2H-GaP, +1.5% biaxial strain in the (11-20) plane by GFN1-xTB (tight binding) => E(ε) − E(0) 4.444 meV per atom, direction-averaged in-plane stress σ_ip (positive for tension) 2.076 GPa
Ti2SeS in No. 25 by LDA => longest center-to-vertex distance in the S coordination polyhedron 2.463 angstrom